Simulation summary

The reaction H* + H* → H2(g) (recombinative desorption) at the two atoms of one dimer (Si-H and Si-H) on Si0.5Ge0.5(001) 2×1, H-covered, strained to Si, −2.0% (in-plane supercell area 2.36 nm²) was studied in transition-state theory on HSE06-D3(BJ)//r2SCAN+rVV10 (remark: r2SCAN+rVV10 missed its lab check on barriers; one random arrangement of the alloy), where its log10 of the rate constant of crossing the barrier in s⁻¹ (400 °C) equals -5.8, its log10 of the rate constant of crossing the barrier in s⁻¹ (600 °C) equals -1.4, its log10 of the rate constant of crossing the barrier in s⁻¹ (800 °C) equals 1.4 and its log10 of the rate constant of crossing the barrier in s⁻¹ (1000 °C) equals 3.3. Al(CH3CH(CH2)CH3)I2 fragment on the aluminum-terminated Al3Ti(110) surface was studied in RPBE//rev-vdW-DF2 (remark: the same calculation in rev-vdW-DF2 missed its lab check on binding energies; an adsorbate has partly split; some starts fell apart, so it may be short-lived), where its harmonic free energy of adsorption at 10 Pa (200 °C) equals 0.58 eV, its harmonic free energy of adsorption at 10 Pa (300 °C) equals 0.87 eV and its harmonic free energy of adsorption at 10 Pa (400 °C) equals 1.15 eV. Within r2SCAN+rVV10, the SnS-type SnSe monolayer (under -2% biaxial strain, homogeneous polarization switching with fixed lattice constants) (remark: not checked against measurements) is found to have a switching barrier of 38.70 meV per 4-atom cell. Within CCSD(T) with measured sublimation enthalpies, the reaction Ru(C2H5)Cp(CO)2(g) + 19 O3(g) → Ru(s) + 7 CO2(g) + 2 CO(g) + 19 O2(g) + 5 H2O(g) is found to have a reaction enthalpy at 298 K of -69.56 eV.